r²SCAN+rVV10 predicts that amorphous GeO₂–Nb₂O₅–TiO₂–Bi₂O₃ (74 mol% GeO₂, 12.1 mol% Nb₂O₅, 10.4 mol% TiO₂, 3.5 mol% Bi₂O₃) (remark: a learned potential made the glass) has a density of 4.183 g/cm³, an E of 52.0 GPa, an average cation coordination number of 4.52, a mean bond length of 1.845 Å and an energy of formation from the elements of -2.10 eV/atom.
r²SCAN+rVV10 predicts that amorphous Sc₂O₃–La₂O₃–ZrO₂–Al₂O₃ (37 mol% Sc₂O₃, 26.1 mol% La₂O₃, 31.9 mol% ZrO₂, 5 mol% Al₂O₃) (remark: a learned potential made the glass) has a density of 5.033 g/cm³, an E of 108 GPa, an average cation coordination number of 6.09, a mean bond length of 2.227 Å and an energy of formation from the elements of -3.72 eV/atom.
r²SCAN+rVV10 predicts that amorphous Ga26Se74 (remark: a learned potential made the glass) has a density of 4.555 g/cm³, an E of 22.0 GPa, an average coordination number of 2.74, a mean bond length of 2.411 Å and an energy of formation from the elements of -0.339 eV/atom.
r²SCAN+rVV10 predicts that amorphous TiO₂–MgO–ZrO₂ (50 mol% TiO₂, 34 mol% MgO, 16 mol% ZrO₂) (remark: a learned potential made the glass) has a density of 4.072 g/cm³, an E of 137 GPa, an average cation coordination number of 5.68, a mean bond length of 2.015 Å and an energy of formation from the elements of -3.29 eV/atom.
r2SCAN meta-GGA predicts that amorphous Fe₆₈Co₉P₂₃ (at.%) (remark: a learned potential made the glass) has a density of 7.171 g/cm³, an average coordination number of 12.2, a mean bond length of 2.551 Å and an energy of formation from the elements of -0.143 eV/atom.
r2SCAN meta-GGA gives amorphous Fe₇₆Co₁₄Hf₁₀ (at.%) (remark: a learned potential made the glass) a density of 8.911 g/cm³, an average coordination number of 12.7, a mean bond length of 2.637 Å and an energy of formation from the elements of 0.0421 eV/atom.
r²SCAN+rVV10 predicts that amorphous La₂O₃–Ta₂O₅–TiO₂–GeO₂ (23.9 mol% La₂O₃, 21 mol% Ta₂O₅, 29 mol% TiO₂, 26.1 mol% GeO₂) (remark: a learned potential made the glass) has a density of 6.130 g/cm³, an E of 80.8 GPa, an average cation coordination number of 6.00, a mean bond length of 2.161 Å and an energy of formation from the elements of -3.13 eV/atom.
r²SCAN+rVV10 predicts that amorphous HfO₂–MgO–Al₂O₃–SiO₂ (78.4 mol% HfO₂, 13.4 mol% MgO, 3.1 mol% Al₂O₃, 5.2 mol% SiO₂) (remark: a learned potential made the glass) has a density of 8.245 g/cm³, an E of 140 GPa, an average cation coordination number of 5.94, a mean bond length of 2.065 Å and an energy of formation from the elements of -3.58 eV/atom.
r²SCAN+rVV10 gives amorphous Hf₀.₆₂La₀.₂₅Zr₀.₁₃O₁.₁₂N₀.₅ (remark: a learned potential made the glass) a density of 8.183 g/cm³, an E of 128 GPa, an average cation coordination number of 6.06, a mean bond length of 2.236 Å and an energy of formation from the elements of -3.07 eV/atom.
r²SCAN+rVV10 gives amorphous HfO₂–Al₂O₃–ZrO₂–TiO₂ (64.8 mol% HfO₂, 9.9 mol% Al₂O₃, 19.8 mol% ZrO₂, 5.5 mol% TiO₂) (remark: a learned potential made the glass) a density of 7.601 g/cm³, an E of 155 GPa, an average cation coordination number of 6.16, a mean bond length of 2.065 Å and an energy of formation from the elements of -3.61 eV/atom.
r²SCAN+rVV10 predicts that amorphous Al₀.₆₄Zr₀.₂₄Si₀.₁₂O₀.₈₆N₀.₅₅ (remark: a learned potential made the glass) has a density of 3.816 g/cm³, an E of 171 GPa, an average cation coordination number of 4.65, a mean bond length of 1.928 Å and an energy of formation from the elements of -2.49 eV/atom.
r²SCAN+rVV10 predicts that amorphous TiO₂–HfO₂–SrO–Ta₂O₅ (61.1 mol% TiO₂, 21.8 mol% HfO₂, 13.5 mol% SrO, 3.6 mol% Ta₂O₅) (remark: a learned potential made the glass) has a density of 5.455 g/cm³, an E of 103 GPa, an average cation coordination number of 5.99, a mean bond length of 2.085 Å and an energy of formation from the elements of -3.41 eV/atom.